Calculated properties

Crystal & Space group & System & Functional & Remark & Result \\
\hline
bare monoclinic HfO2(-111) & - & O atom (bonded to C, and to Hf of the surface; O-C 1.17 Å, O-surface Hf 2.41 Å; one of 2 alike) of intact adsorbed W(CO)6, coverage 0.76 per nm² & r²SCAN ΔSCF on r²SCAN+rVV10 geometries & its lab check passed, but had no case like this & core-level O 1s binding energy (from the vacuum level of the adsorbate-free surface, calibrated to one measured line) 538.29 eV; core-level O 1s binding-energy shift (relative to the substrate's own line) 2.81 eV; initial-state part of the O 1s shift (relative to the substrate's own line) 2.32 eV; final-state (screening) part of the O 1s shift (relative to the substrate's own line) 0.49 eV \\
Te on S's site beside a vacancy of S across the layer in free-standing monolayer 2H-MoS2 & - & - & dielectric-dependent range-separated hybrid r²SCAN & such values missed their lab check & transition level above valence band (+1/0) 0.18 eV; transition level below conduction band (+1/0) 2.57 eV; transition level relative to the vacuum level (+1/0) -6.48 eV; transition level above valence band (0/-1) 2.05 eV; transition level below conduction band (0/-1) 0.70 eV; transition level relative to the vacuum level (0/-1) -4.61 eV \\
Mo(HBr)(NH)Br3* dissociation to Mo(NH)Br3* + HBr* on β-Mo2N(001) (Mo/N termination) & - & - & rev-vdW-DF2 & this method puts whole depositions too far uphill; the program warned about an electronic state & reaction energy (each species adsorbed separately) -0.13 eV \\
H_i defect in amorphous In-W oxide, cation ratio In:W = 14:1 & - & - & r2SCAN & a learned potential made the glass; not checked against measurements; the RPA puts such levels lower in energy; single trapped electrons weren't searched, and may be lower in hybrids; some of its traps are shallow in r2SCAN, and may ionise in a larger cell & standard deviation over samples of the transition level (+1/-1, between each charge's most stable site) 0.16 eV \\
CuAu-ordered Ga0.5Al0.5As & P-4m2, no. 115 & K(Al) center, chemically ordered alloy & DD-RSH-CAM & - & distance from the K atom to its nearest neighbour, As (charge +1) 2.92 Å; displacement of the K atom from the lattice site (charge +1) 0.79 Å; distance from the K atom to its nearest neighbour, As (charge 0) 2.82 Å; displacement of the K atom from the lattice site (charge 0) 1.04 Å; distance from the K atom to its nearest neighbour, As (charge -1) 2.86 Å; displacement of the K atom from the lattice site (charge -1) 0.98 Å \\
otherwise clean (001) surface of InAs in the β2(2×4) structure & - & reaction C2H5* → H* + C2H4(g) (β-hydride elimination; the group's β H atom goes to a surface As atom that is bonded to its site) at a threefold atom at the trench's edge and the dimer atom that it bears (In-C2H5 and bare As), 2.96 nm² supercell & HSE06-D3(BJ)//r²SCAN+rVV10 & not checked against measurements & activation barrier (from the start of the path) 1.46 eV; reverse barrier (from the adsorbed products) 0.53 eV \\
amorphous In-Zn-O with In:Zn = 1:5 & - & Zn atom (bonded to 4 O at 1.93 to 2.05 Å), pristine structure from quench run 5 & LAK on r²SCAN geometries & such values missed their lab check; a learned potential made the glass & quadrupole coupling C_Q of ⁶⁷Zn 13.3 MHz \\
antipolar orthorhombic Pbca HfO2 with cation fractions of 3.12% yttrium and 3.12% phosphorus & - & cell and ions relaxed to zero stress, single Hf30YPO64 SQS cell & r²SCAN+rVV10 & - & effective coordination number of Y 6.8; mean bond length of Y 2.255 Å; effective coordination number of Hf 6.7; mean bond length of Hf 2.129 Å; effective coordination number of P 4.0; mean bond length of P 1.562 Å \\
2H-WS2 & P63/mmc & N on S's site next to interstitial H, 2H polytype, at the measured lattice, charge 0, C3v symmetry, local vibrational mode: the highest of 4, mainly a stretch of N-H & r2SCAN & - & harmonic wavenumber 3465 cm-1; harmonic wavenumber (D in place of the defect's H) 2537 cm-1; harmonic wavenumber (¹⁵N in place of ¹⁴N at the defect's N) 3458 cm-1 \\
amorphous In-Ga-Zn oxide (In:Ga:Zn = 3:1:1) & - & O atom (of a hydroxyl; neighbours Zn at 1.98 Å (which has 4 O), In at 2.10 Å (5 O); H at 0.973 Å; 0.97 Å from the defect) at interstitial H (charge +1; as a hydroxyl; nearest metals Zn at 2.4 Å, In at 2.6 Å, In at 2.7 Å, In at 2.8 Å and In at 3.4 Å) & LAK with a full core hole on r²SCAN geometries & such values missed their lab check; a learned potential made the glass & shift of the onset of the O K-edge absorption (relative to the same atom without the defect) 2.31 eV; shift of the centroid of the O K-edge absorption (relative to the same atom without the defect) 0.86 eV \\
amorphous InGaZnO_x (In/Ga/Zn molar ratio 1/3/2) & - & Ga atom (bonded to 4 O; 2.43 Å from the defect) at an O vacancy with one H 3.8 Å away (charge -1; as H on metal; the missing O was bonded to 3 Ga; the metals nearest to the vacant site are Ga at 1.4 Å, In at 2.1 Å, Zn at 2.4 Å, Ga at 3.3 Å and Ga at 3.4 Å) & HSE06 on r²SCAN geometries & such values missed their lab check; a learned potential made the glass; metals trap two of the electrons, and in HSE06 such forms are almost never as stable as charge +1; the sign means little, as η is near 1 & quadrupole coupling C_Q of ⁷¹Ga 21.5 MHz \\
ordered GeSe0.25S0.75 & P-1, no. 2 & Na(Ge) center, ordered alloy, 2i site 3-fold coordinated by S, average bond length 2.44 Å, elemental reservoirs & r²SCAN+rVV10 with HSE06 band edges & not checked against measurements & formation energy with Fermi level in mid gap -1.95 eV; most stable charge with Fermi level in mid gap -1 e \\
clean rhodium (111) surface & - & ordered monolayer of the phosphonic acid C11H26NO3P (R-PO(OH)2 → RPO3H* + ½ H2, R = 11-aminoundecyl), surface density 4.6 molecules per nm², 2 in each cell & r²SCAN+rVV10 on rev-vdW-DF2 geometries & not checked against measurements & reaction energy per molecule (from the uncoated surface and the gas, negative if favourable) -2.70 eV; work function of the uncoated surface 5.25 eV \\
titanium monosilicide & Pnma, no. 62 & gallium diffusion via vacancies, replacing silicon, paired with a silicon vacancy, axes b < c < a, rich limits from the pure elements or spontaneous vacancy formation, competing compounds not considered & RPBE on r²SCAN geometries & the same calculation in r2SCAN missed its lab check; diffusion in real samples may be far faster & activation energy of diffusion with equilibrium vacancies (Ti-rich) 3.81 eV; activation energy of diffusion with equilibrium vacancies (Si-rich) 5.29 eV \\
amorphous In-Ga-Zn oxide (In:Ga:Zn = 5:1:3) & - & O atom (bonded to 2 In, 1 Ga and 1 Zn; 3.73 Å from the defect) at interstitial H (charge -1; as a hydroxyl; nearest metals In at 2.5 Å, In at 2.6 Å, In at 2.6 Å, Ga at 2.7 Å and Zn at 3.0 Å) & r2SCAN & such values missed their lab check; a learned potential made the glass; it may ionize in a larger cell; metals trap two of the electrons, and in HSE06 such forms are almost never as stable as charge +1 & quadrupole coupling C_Q of ¹⁷O 2.49 MHz; field-gradient asymmetry η 0.53 \\
β-gallium oxide & C2/m, no. 12 & Mn(Ga) center, q = -1, S = 5/2, 6-fold coordinated Ga site with a mean O–Ga distance of 2.00 Å, approximate Cs symmetry & DD-PBE0 on HSE06 geometries & - & net spin on all the Ga atoms 0.03 electrons; net spin on all the Mn atoms 4.63 electrons; net spin on all the O atoms 0.34 electrons \\
tetragonal (P42/nmc) Hf0.5Zr0.5O2 with Sc on 12.5% of the cation sites and Mo on 6.25% of the cation sites & - & stress-free, one quasi-random Hf13Zr13Sc4Mo2O64 cell & r²SCAN+rVV10 & - & effective coordination number of Sc 6.7; mean bond length of Sc 2.174 Å; effective coordination number of Hf 6.6; mean bond length of Hf 2.134 Å; effective coordination number of Zr 6.8; mean bond length of Zr 2.155 Å \\
gallium nitride & - & Er(Ga) center, neutral charge state & PBEsol (partly with r²SCAN force constants) + T-matrix & not checked against measurements; from a small supercell, whose images affect the defect strongly & lowest resonant phonon-scattering frequency (sharp or broad, from the scattering phase shifts) 2.5 THz \\
bare Co(0001) surface & - & adsorbed product of the step SiH2* → SiH* + H* (earlier: SiH4 dissociates at its bond to H, then the fragment gives H to the face), surface coverage 1.19 nm⁻² & r²SCAN on r²SCAN+rVV10 geometries & the product may have lower forms & work function with the adsorbate 4.60 eV \\
hydroxylated α-Al2O3(0001), with 15.3 bridging OH per nm² & - & band of the bend of CH bonded to two C (mixed with the skeletal bend at C bonded to two C and Si; the 8th highest in wavenumber of 9 such; one mode per cell) at the reacting site after the step O-H* + SiPh(OMe)3 → O-SiPh(OMe)2* + MeOH, 1.4 nm² cell & r²SCAN+rVV10 & such values missed their lab check in r2SCAN+rVV10; the product may have lower forms & harmonic wavenumber 762 cm-1 \\
surface-hydroxylated m-ZrO2(-111) (4.5 OH_br/nm²) & - & Hf atom (in C10H10ClHf; bonded to Cl and 10 C, and to O of the surface) of reacted HfCp2Cl2 (split into C10H10ClHf (on O) and Cl (on Zr)), surface coverage 0.75 nm⁻² & HSE06 ΔSCF on r²SCAN+rVV10 geometries & its lab check passed, but had no case like this; its calibration, in a metal, may not carry over; other products may be lower; less sure for a transition metal in a compound & core-level Hf 4f7/2 binding energy (from the vacuum level of the adsorbate-free surface, calibrated to one measured line) 21.47 eV \\
ruthenium replacing one titanium atom 4.2 Å below the silicon-terminated (021) face of C49-TiSi2 & - & axes a < c < b & rev-vdW-DF2 & this method missed its lab check on pure metals; the real surface would probably be partly covered by its own adatoms & substitution energy (Ru taken from solid Ru, Ti returned to solid Ti) 1.72 eV; segregation energy (from the like site 4.5 Å deep, negative if this site is favored) -0.07 eV \\
SiH3 on Co/Si-terminated CoSi(100) with preadsorbed acac (2.6 nm⁻²) & - & 1.56 nm² cell, acac: acetylacetonate & r²SCAN+rVV10//rev-vdW-DF2 & the same calculation in rev-vdW-DF2 missed its lab check on clean surfaces; the slab's lower magnetic state isn't used & formation energy (against SiH4(g) and H2(g)) -0.45 eV \\
thermal (plasma-free) ALD of Mo on the (111) face of molybdenum with each Mo((CH3)3CN)2(N(CH3)2)2 dose followed by a dose of SiH4 & - & doses: 10 Pa for 2 s then 100 Pa for 10 s, with 5 s purges & a mean-field microkinetic model on RPBE//rev-vdW-DF2 (worse than guessing on published processes) & this model missed its lab check; the model has no sink for the precursor's carbon, so any that stays limits growth; no growth of Mo, with solid MoSi2 favoured; that may be false, as this functional puts deposition too far uphill & net Mo growth per cycle (100 °C) 0.00 atoms/nm²; net Mo growth per cycle (200 °C) 0.00 atoms/nm²; net Mo growth per cycle (300 °C) 0.00 atoms/nm²; net Mo growth per cycle (400 °C) 0.00 atoms/nm² \\
the aqueous oxidation of the Si-H bond of Si(OSiH3)(SiH3)2-H (a cluster model of silicon's native oxide) by H2O2 with HF & - & 3 further explicit waters, etchant at 1 mol/L, its parts already together, multistep oxidation & LC-ωPBE-D3(BJ)/SMD//B3LYP-D4 & this method missed its lab check & Gibbs energy barrier at 25 °C (largest rise from the reactants or any minimum reached first) 127.8 kJ/mol; log10 of the Eyring rate per bond in s⁻¹ (25 °C, 1 mol/L of preassociated etchant) -9.6 \\
gaseous SiMe3(NEt2) & - & name: (diethylamino)trimethylsilane & binary-encounter-Bethe (BEB) theory on G0W0 levels//ωB97X-D3(BJ) & not checked against measurements & total electron-impact ionization cross section at 70 eV 27.7 Å²; total electron-impact ionization cross section at 100 eV 26.7 Å²; total electron-impact ionization cross section at 200 eV 20.8 Å²; total electron-impact ionization cross section at 500 eV 12.0 Å²; total electron-impact ionization cross section at 1000 eV 7.23 Å² \\
tetragonal P4mm KNbO3(001) slab between two VN(001) contacts held at the same potential & - & 17 cation planes thick, ending in KO, rock-salt VN strained to fit the film, started as one domain, polarity named as it started & r²SCAN+rVV10 & not checked against measurements; the film split into two opposed domains, so its polarization and field are only means; carriers spilled into the film in r2SCAN+rVV10, so barriers and fields reflect a pinned band edge, not the interface & out-of-plane zero-field polarization of the structure in the film's middle 4.9 μC/cm² \\
cubic yttrium oxide & Ia-3, no. 206 & Ca(Y)–Al(Y), charge -1, on the Y site with 6 O at 2.25 to 2.33 Å, atom: Al with 4 O at 1.85 to 1.88 Å, part of the defect & r2SCAN & - & Bader charge of Al (ground state) 2.48 e \\
polar orthorhombic (Pca21) HfO2 with Mg on 6.25% of the cation sites and W on 6.25% of the cation sites & - & stress-free, one quasi-random Hf28Mg2W2O64 cell, single domain, axis 1 the long one and 3 along the polarization as counted from fluorite & LDA & not checked against measurements & piezoelectric constant e33 -1.50 C/m²; piezoelectric constant e31 -1.60 C/m²; piezoelectric constant e32 -1.34 C/m²; piezoelectric constant e15 -0.22 C/m²; piezoelectric constant e24 0.71 C/m² \\
near-interface O vacancy complexed with 2 H atoms for SiO2 on the polar faces of GaN & - & GaN(0001)/a-SiO2, Ga face, interface 1, distance 2.5 Å into a-SiO2 & HISS & one site in one model; the defect moves or rebonds away from this site; the passivant doesn't stay bonded at the defect; not checked against measurements & binding energy (positive if bound) relative to 2 free H atoms (Fermi level at the VBM of GaN) 9.32 eV \\
aluminum nitride & - & Ti(Al)–O(N), charge -1, spin 3/2, about C1 symmetry, nucleus: Ti with 3 N at 2.06 to 2.21 Å and 1 O at 2.16 Å, part of the defect and with the most spin & HSE06 & - & net spin on the atom (in its Voronoi cell) 1.909 electrons; net s spin on the atom (in its PAW sphere) 0.023 electrons; net p spin on the atom (in its PAW sphere) 0.040 electrons; net d spin on the atom (in its PAW sphere) 1.593 electrons \\
second intermediate in the aqueous cleavage of the Si-Si bond of SiF3-SiH(SiH3)2 (a cluster model of silicon) by HF & - & 3 further explicit waters, etchant at 1 mol/L, associative path; at this point: with the bond broken and a new group on the center & ωB97M-V/SMD//B3LYP-D4 & - & Si-Si Wiberg bond order (bond to the leaving group) 0.04; intrinsic atomic orbital charge on the central Si 2.20 e; intrinsic atomic orbital charge on the leaving Si -0.39 e \\